DFT results

DFT-r2SCAN predicts that AgNaSe4Y2 (P2/m) (-3% uniaxial strain along [010]) has a calculated lowest direct band-gap energy E_dir of 2.154 eV.

DFT (LDA) gives CaNaS2Tl (C2/m) a me* of 0.48 m₀.

DFT-PBEsol gives full-Heusler AlCo2Fe a lowest optical phonon frequency at Γ (imaginary shown as negative) of 248.8 1/cm.

DFT-HSE06 gives ZrTiCSe (P-6m2) a density of electronic states g(E) within roughly 0.2 eV on either side of the Fermi level of 0.203 states/eV per atom.

DFT (LDA) predicts that AgCl7Cs2 (I4/mmm) has a Voigt–Reuss–Hill shear modulus of 11.20 GPa, a Hill-averaged Young's modulus of 29.58 GPa, an elastic stiffness constant C11 of 42.61 GPa, an elastic stiffness constant C12 of 34.31 GPa and an elastic stiffness constant C13 of 6.51 GPa.

r²SCAN+SOC gives HfTiRuZn (I4/mmm) a calculated Eg of 0.00 eV.

DFT-PBEsol gives HfMgNiZn (F-43m) (on the lattice of MgHfPtZn) a calculated Eg of 0.00 eV.

mBJ predicts that CaPb2SnTe4 (P2/m) has a calculated Eg of 0.85 eV.